Task: estimate the r2SCAN meta-GGA result for orthorhombic SrSeF in Immm, orthorhombic.
Answer: DOS at the Fermi level 0.074 per eV per atom

Task: estimate the r2SCAN meta-GGA result for rhombohedral MgZr4C3 in R-3m, rhombohedral.
Answer: DOS at the Fermi level 0.30 per eV per atom

Task: estimate the r2SCAN meta-GGA result for orthorhombic Zr3Rh2Pd in Cmmm, orthorhombic.
Answer: DOS at the Fermi level 0.96 per eV per atom

Q: What does r2SCAN meta-GGA give for tetragonal Pd3S in I-4, tetragonal?
A: The DOS at the Fermi level is 0.30 per eV per atom.